We ran transition-state theory on r²SCAN on r²SCAN+rVV10 geometries on one CO2 molecule in standard-density a-SiO2 network prepared by the bond-switch technique (remark: not checked against measurements; the glass is a bond-switching model; uncertain by an order of magnitude or more; a real film may be far more permeable) and found that its log10 P (P in mol m⁻¹ s⁻¹ Pa⁻¹, dilute gas, 200 °C, median of 5 cells) is -26.5, its log10 P (P in mol m⁻¹ s⁻¹ Pa⁻¹, dilute gas, 400 °C, median of 5 cells) is -23.4 and its log10 P (P in mol m⁻¹ s⁻¹ Pa⁻¹, dilute gas, 900 °C, median of 5 cells) is -20.1.

We ran r²SCAN+rVV10 on SiH2I2 adsorbed on Cl-terminated Ge(100)-(2×1) with one Cl per dimer atom (adsorbed without dissociation, 0.78/nm²) (remark: not checked against measurements; at best metastable, as a reacted form is lower in r2SCAN+rVV10) and found that its adsorption energy E_ads (negative = exothermic) is -0.32 eV.

When the bond-breaking step that turns adsorbed AlClF2 into adsorbed AlClF plus fluorine adatom on Al/Ni-terminated NiAl(110) is calculated with harmonic transition-state theory on rev-vdW-DF2 (remark: this method missed its lab check on barriers), the log10 k_fwd (s⁻¹) at 200 °C is 5.2, the log10 k_fwd (s⁻¹) at 300 °C is 6.6, the log10 k_fwd (s⁻¹) at 400 °C is 7.6, the log10 of the reverse rate coefficient in s⁻¹ per surface site at 300 °C, for unit coverages of the reacting species is 11.5 and the log10 of the reaction probability per gas-surface collision at 300 °C is 0.0.

When InP:S (F-43m, N_S = 6.1×10²⁰ cm⁻³, 3.12% of P sites) (periodic doping, neutral charge state, lattice vectors held at pristine r2SCAN+rVV10 values, SOC off) is calculated with HSE06 on r²SCAN geometries (remark: not checked against measurements), the VBM shift upon doping, with host-core alignment is -0.067 eV, the retained spectral weight at the valence band maximum (VBM) is 98 %, the S share of the VB edge is 1.2 %, the doping-induced conduction band edge shift (aligned at the host cores) is -0.145 eV, the conduction-band-edge spectral weight after doping is 96 % and the sulfur character of the conduction band edge is 2.2 %.

When an Al atom (bonded to 8 Ti at 2.85 to 3.13 Å and 1 Hf at 3.30 Å; 1.7 Å from the defect's centre; in the electrode's outer plane) at an O vacancy (1.8 Å into the amorphous HfO2 from the electrode's outer plane) in a stack of amorphous HfO2 capacitor with Ti3AlC(001) electrodes is calculated with LAK ΔSCF on r²SCAN geometries (remark: atoms' shifts narrowly missed their lab check; one small model of the interface; the stack's own moments are left out; the frozen core made Al's shifts 12% off in test molecules), the Al 2p core-level shift relative to the same atom in the defect-free structure is -0.39 eV.

We ran DFT (PBEsol) on the Σ9 (221)[1-10] symmetric tilt grain boundary in rock-salt TiN (remark: not checked against measurements) and found that its grain boundary energy per unit area is 2.474 J/m².

When an O atom (bonded to 1 In and 3 Zn at 1.92 to 2.12 Å) in amorphous InGaZnO4 (cooled at 3 K/ps) (defect-free, quenched sample 4) is calculated with r²SCAN with semicore states (remark: such values missed their lab check; a learned potential made the glass), the ¹⁷O quadrupolar coupling constant C_Q is 3.20 MHz.

When Os on Hf's site in monoclinic HfO2 (space group P21/c) (in its lowest form at each charge) is calculated with hybrid DFT (HSE06) (remark: the supercell may bias an open shell's anisotropy; not checked against measurements), the strain derivative of the defect formation energy, dE_f/dε, for biaxial tension in the (001) plane, q = +1, E_F at the VBM is 144 meV/% and the slope of defect formation energy vs. tensile strain, uniaxial stress along [100], charge +1, Fermi level at the valence band edge is 44 meV/%.